| formula | space group | system | method | remark | result |
|---|---|---|---|---|---|
| Hf₃Zn₂Pb | P4/mmm | - | MACE-MPA-0 (machine-learned potential) | doubtful: it relaxed to a cell whose proportions differ from the given one's by over 8% | bulk modulus B 101 GPa |
| ZrRu₆P₄ | P6̄m2 | neutral V_P center (6-fold site), supercell of 33 atoms | N12 | - | mean density of states in a window of roughly ±0.4 eV centred on EF 0.531 states/eV per atom |